Computed values

Compound	Space group	Case	Functional	Work function Φ [eV]
(110) InAgLaMg surface	#216	5.1 Å slab	DFT-HSE06	3.27
(100) Co2RhHf3 surface	#65	9.0 Å slab	DFT-PBEsol	3.96